crystal & space group & system & theory & remark & result & measured \\
\hline
ordered Sc$_{0.5}$In$_{0.25}$Al$_{0.25}$N & P2/m, monoclinic & - & LDA & - & formation energy per atom -1.68 eV per atom & - \\
Co$_{2}$AgPd & P$\bar{6}$m2, hexagonal & -1.6% uniaxial strain along [1-100] & PBE & - & magnetic moment 0.97 μB/atom & - \\
V$_{3}$InO$_{6}$ & R3, rhombohedral & - & PET-OMat-S (machine-learned potential) & - & elastic constant C$_{44}$ 69.44 GPa; Voigt-Reuss-Hill Poisson ratio ν$_{VRH}$ 0.341; longitudinal sound velocity v$_{l}$ (polycrystalline) 7.176 km/s; shear sound speed (polycrystalline) 3.525 km/s; θ$_{D}$ from the mean sound velocity 524.8 K & - \\
TaVCN & R3m & - & SevenNet-l3i5 (machine-learned potential) & - & average volume per atom 10.1 Å3/atom & - \\
Y2Sc3In2N7 & Imm2 & - & PBE & - & electron band mass 0.31 mₑ & - \\
ordered Ge$_{0.25}$Sn$_{0.5}$Si$_{0.25}$O$_{2}$ & C2/m, monoclinic & - & MACE-MPA-0 (machine-learned potential) & without LO-TO splitting & top zone-centre optical mode 779 cm^-1 & - \\
Si3P4 & P63 & - & PET-OMat-S (machine-learned potential) & - & minimum optical phonon frequency ω$_{min}$ at the Γ point (imaginary modes negative) 62.69 cm^-1 & - \\
AgCuNiBi & F$\bar{4}$3m, cubic & - & PBEsol & - & electronic DOS in a window of about ±0.2 eV centered on the Fermi energy 0.363 states/eV per atom; average v$_{F}$ 5.876 10⁵ m/s; elastic constant C$_{11}$ 114.0 GPa; elastic constant C$_{12}$ 112.4 GPa; elastic constant C$_{44}$ 0.19 GPa & - \\
rutile TiO$_{2}$ & P4$_{2}$/mnm, tetragonal & - & PET-MAD-S 1.6 (machine-learned potential) & - & polycrystalline shear modulus in the Voigt-Reuss-Hill approximation 118.0 GPa; E$_{VRH}$ 299.5 GPa; elastic constant C$_{11}$ 278.9 GPa; elastic constant C$_{12}$ 174.0 GPa; elastic constant C$_{13}$ 151.1 GPa; elastic constant C$_{33}$ 477.8 GPa & shear modulus = 111 GPa (rutile), Young's modulus = 284.2 GPa (density 4250 kg/m3, read from graph), C11 = 269 GPa (rutile, 298 K), C12 = 176 GPa (rutile, single crystal, 293 K), C13 = 149 GPa (rutile, single crystal, 293 K), C33 = 484 GPa (rutile, single crystal, 293 K) \\
K$_{2}$Mn$_{2}$Ta$_{4}$O$_{13}$ & C2/m, monoclinic & - & r2SCAN & - & magnetic moment 0.48 μB/atom & - \\
CdMnGeO4 & Imma & +2.4% biaxial strain in the (001) plane, other dimensions held & MACE-MPA-0 (machine-learned potential) & - & total energy per atom referenced to zero strain 11.53 meV atom⁻¹; average in-plane normal stress (+ tensile, − compressive) 5.791 GPa & - \\
Cd5S4Se & R3m & at 6 GPa & vdW-DF-C09 & - & average volume per atom 23.7 Å3/atom & - \\